At the r2SCAN + spin-orbit coupling level, SrCo2AsN in Cmcm shows a magnetocrystalline anisotropy constant of 0.0025 MJ/m³ and a MAE of 0.0006 meV per magnetic atom.
According to r2SCAN + spin-orbit coupling, MnNi5 in P-62m has a magnetocrystalline anisotropy constant of 0.99 MJ/m³, a MAE of 0.068 meV per magnetic atom, a magnetocrystalline anisotropy field μ₀H_A of 2.0 T, a magnetic hardness parameter √(K/(μ₀M_s²)) of 0.91 and a theoretical (BH)_max of 299 kJ/m³.
According to r2SCAN + spin-orbit coupling, MnCo2Sn3 in Cmmm has a magnetocrystalline anisotropy constant of 0.081 MJ/m³ and a MAE of 0.018 meV per magnetic atom.
At the r2SCAN + spin-orbit coupling level, RbSrVCl6 in P312 shows a magnetocrystalline anisotropy constant of -0.094 MJ/m³ and a MAE of -0.17 meV per magnetic atom.
According to r2SCAN + spin-orbit coupling, MgTiCo2 in Fm-3m has a magnetocrystalline anisotropy constant of -0.55 MJ/m³ and a MAE of -0.091 meV per magnetic atom.
At the r2SCAN + spin-orbit coupling level, Pd2PtAu in R-3m shows a magnetocrystalline anisotropy constant of -1.67 MJ/m³ and a MAE of -0.22 meV per magnetic atom.
At the r2SCAN + spin-orbit coupling level, TiFeAs in P4/nmm shows a magnetocrystalline anisotropy constant of -1.20 MJ/m³ and a MAE of -0.32 meV per magnetic atom.
At the r2SCAN + spin-orbit coupling level, TiNbMnCo in P4mm shows a magnetocrystalline anisotropy constant of -0.11 MJ/m³ and a MAE of -0.037 meV per magnetic atom.
According to r2SCAN + spin-orbit coupling, Cr2Se3 in P-31c has a magnetocrystalline anisotropy constant of 0.0013 MJ/m³ and a MAE of 0.0004 meV per magnetic atom.
At the r2SCAN + spin-orbit coupling level, Na3FeO3 in Cc shows a magnetocrystalline anisotropy constant of 0.034 MJ/m³ and a MAE of 0.020 meV per magnetic atom.
At the r2SCAN + spin-orbit coupling level, Mn3Co4Ga in I4/mmm shows a magnetocrystalline anisotropy constant of -0.14 MJ/m³ and a MAE of -0.011 meV per magnetic atom.
According to r2SCAN + spin-orbit coupling, EuSbO2Cl in Cmcm has a magnetocrystalline anisotropy constant of 0.18 MJ/m³ and a MAE of 0.10 meV per magnetic atom.
At the r2SCAN + spin-orbit coupling level, Zr4Fe2In5 in P2/m shows a magnetocrystalline anisotropy constant of 0.029 MJ/m³ and a MAE of 0.021 meV per magnetic atom.
According to r2SCAN + spin-orbit coupling, MgFeGe4 in I4/mcm has a magnetocrystalline anisotropy constant of -0.31 MJ/m³ and a MAE of -0.19 meV per magnetic atom.
At the r2SCAN + spin-orbit coupling level, V2Rh3Pt3 in Pm shows a magnetocrystalline anisotropy constant of 0.42 MJ/m³ and a MAE of 0.073 meV per magnetic atom.
At the r2SCAN + spin-orbit coupling level, HfFeGe in P4/nmm shows a magnetocrystalline anisotropy constant of -1.27 MJ/m³ and a MAE of -0.38 meV per magnetic atom.
At the r2SCAN + spin-orbit coupling level, V3P2 in Pnma shows a magnetocrystalline anisotropy constant of 0.053 MJ/m³ and a MAE of 0.0071 meV per magnetic atom.
At the r2SCAN + spin-orbit coupling level, Sc2Mg2Ti in I4/mmm shows a magnetocrystalline anisotropy constant of 0.013 MJ/m³ and a MAE of 0.0092 meV per magnetic atom.
At the r2SCAN + spin-orbit coupling level, NbMnNiIr in Pmmm shows a magnetocrystalline anisotropy constant of 1.94 MJ/m³, a MAE of 0.67 meV per magnetic atom and a magnetocrystalline anisotropy field μ₀H_A of 8.3 T.
At the r2SCAN + spin-orbit coupling level, ordered Fe2CoSn0.5Si0.5 in P-4m2 shows a magnetocrystalline anisotropy constant of 0.34 MJ/m³, a MAE of 0.034 meV per magnetic atom, a magnetocrystalline anisotropy field μ₀H_A of 0.59 T, a magnetic hardness parameter √(K/(μ₀M_s²)) of 0.45 and a theoretical (BH)_max of 401 kJ/m³.
At the r2SCAN + spin-orbit coupling level, Cr4SnTe8 in R-3m shows a magnetocrystalline anisotropy constant of -0.63 MJ/m³ and a MAE of -0.37 meV per magnetic atom.
At the r2SCAN + spin-orbit coupling level, Mn2Rh3Ir3 in Pmmm shows a magnetocrystalline anisotropy constant of 4.89 MJ/m³ and a MAE of 1.7 meV per magnetic atom.
According to r2SCAN + spin-orbit coupling, MgFe2Al9 in P6/mmm has a magnetocrystalline anisotropy constant of 0.096 MJ/m³ and a MAE of 0.057 meV per magnetic atom.
According to r2SCAN + spin-orbit coupling, V3FeRu2 in P4/mmm has a magnetocrystalline anisotropy constant of -0.16 MJ/m³ and a MAE of -0.040 meV per magnetic atom.
At the r2SCAN + spin-orbit coupling level, Fe2Pd6Zn in Fmmm shows a magnetocrystalline anisotropy constant of 0.47 MJ/m³ and a MAE of 0.19 meV per magnetic atom.
According to r2SCAN + spin-orbit coupling, triiron aluminide (Fe3Al) in R-3m has a magnetocrystalline anisotropy constant of -0.21 MJ/m³ and a MAE of -0.022 meV per magnetic atom. As measured, Fe3Al (Fe3Al-type ordered, Fm-3m) has a magnetic anisotropy constant of -0.008 MJ/m³ (298 K, K1, annealed, ordered).
At the r2SCAN + spin-orbit coupling level, Hf3Ni12Zn in P4/mmm shows a magnetocrystalline anisotropy constant of 0.16 MJ/m³ and a MAE of 0.20 meV per magnetic atom.
At the r2SCAN + spin-orbit coupling level, MnFe2AlC in C2/m shows a magnetocrystalline anisotropy constant of 0.95 MJ/m³ and a MAE of 0.11 meV per magnetic atom.
According to r2SCAN + spin-orbit coupling, Fe3Pd2 in P4/mmm has a magnetocrystalline anisotropy constant of 0.82 MJ/m³, a MAE of 0.11 meV per magnetic atom, a magnetocrystalline anisotropy field μ₀H_A of 1.2 T, a magnetic hardness parameter √(K/(μ₀M_s²)) of 0.59 and a theoretical (BH)_max of 579 kJ/m³.
At the r2SCAN + spin-orbit coupling level, Ra2NbMoO6 in Fm-3m shows a magnetocrystalline anisotropy constant of 0.15 MJ/m³ and a MAE of 0.14 meV per magnetic atom.
According to r2SCAN + spin-orbit coupling, TiMnAl6 in P4/mmm has a magnetocrystalline anisotropy constant of -0.068 MJ/m³ and a MAE of -0.051 meV per magnetic atom.
According to r2SCAN + spin-orbit coupling, iron digermanide (FeGe2) in C2/m has a magnetocrystalline anisotropy constant of 0.023 MJ/m³ and a MAE of 0.0064 meV per magnetic atom.